According to r²SCAN+rVV10, C20H14Br4N6O6 in P-1 has a splitting of the top two valence bands of 0.24 eV.
At the DFT (r2SCAN) level, Cs2F12Ga3Na in R-3m, #166 shows a splitting of the top two valence bands of 0.00 eV.
At the r²SCAN+rVV10 level, Br3CsHRb in Cmcm, #63 shows a splitting of the top two valence bands of 0.01 eV.
At the DFT (r2SCAN) level, K4O5S2V2 in C2/m, #12 shows a splitting of the top two valence bands of 0.26 eV.
According to DFT (r2SCAN), AcFSe in P63/mmc, #194 has a splitting of the top two valence bands of 0.00 eV.
At the DFT (r2SCAN) level, In3O8P2 in I-43d, #220 shows a splitting of the top two valence bands of 0.00 eV.
At the DFT (r2SCAN) level, Na2PdSe2 in Cmc21, #36 shows a splitting of the top two valence bands of 0.03 eV.
According to DFT (r2SCAN), CsCuF6 in R-3m has a splitting of the top two valence bands of 0.12 eV.
At the r²SCAN+rVV10 level, BaCaCdSe3 in Cmcm, #63 shows a splitting of the top two valence bands of 0.00 eV.
At the DFT (r2SCAN) level, LiN8NdP4 in Pnma, #62 shows a splitting of the top two valence bands of 0.00 eV.
According to r²SCAN+rVV10, Cl6Hg2PaTl in Fm-3m, #225 has a splitting of the top two valence bands of 0.00 eV.
At the r²SCAN+rVV10 level, Ba8SrSb6 in R-3 shows a splitting of the top two valence bands of 0.38 eV.